DFT results

| Formula | Symmetry | Case | Theory | Remark | Result |
|---|---|---|---|---|---|
| MoTe$_2$ | - | arsenic-for-tellurium substitution in a sheet, 12.5% As | PBE | doubtful | average nearest-neighbor distance at the 3-coordinate dopant site 2.546 Å; per-atom area change ΔA/A$_0$ -1.920 % |
| Mg2ZnO3 | - | (001) film, about 9 Å thick ({110} on the underlying cubic axes) | HSE06 | - | theoretical band-gap energy 2.8 eV |
| ordered InSe$_{0.5}$S$_{0.5}$ | R3m, #160 | sheet, 2 layers | LDA | - | hole effective mass (harmonic mean over directions) 3.295 m_e |
| ordered In$_{0.75}$Ga$_{0.25}$As$_{0.5}$Sb$_{0.5}$ | Pm, #6 | selenium-for-arsenic substitution (5-fold site), 1 in 8 | PBEsol | - | electronic DOS in a window of about ±0.4 eV centered on the Fermi energy 0.384 states/eV per atom |
| GeIrPd | P4/nmm, #129 | indium-for-palladium substitution, 1 in 8 | PET-OMat-S (machine-learned potential) | - | energy of substitution -0.1 eV |
| MoSe$_8$Ta$_3$ | Cm, #8 | - | LDA | - | electronic DOS in a window of about ±0.4 eV centered on the Fermi energy 0.602 states/eV per atom |
| La$_3$O$_{14}$Ta$_2$Y$_3$ | Pm, #6 | - | PBEsol | - | volume 14 Å3/atom |
| TiNiSi2 | Pmn21 | - | PBEsol | - | length of lattice vector a 3.785 Å; cell parameter along the b axis 5.432 Å; lattice parameter c 4.939 Å; mass per unit volume 5.321 g/cm3; average nearest-neighbor distance 2.399 Å; shortest interatomic distance 2.345 Å |